Simulation summary

| compound | space group | method | result |
|---|---|---|---|
| SrPd2Ga2 | P4/nmm | r2SCAN with the coupling to phonons | Sommerfeld constant from r2SCAN with any spin-orbit coupling correction included 9.62 mJ/(mol K²) |
| MgPt7 | Fm-3m | r2SCAN | K0 241 GPa |